1. Fe₂P₂O₇·2H₂O in P2₁/c: r2SCAN+U shifted to the HSE06 gap index of refraction at 589 nm along a principal axis tilted 49° from a 1.66, b-axis refractive index at 589 nm 1.67, 589 nm refractive index for polarization 11° off the c-axis 1.67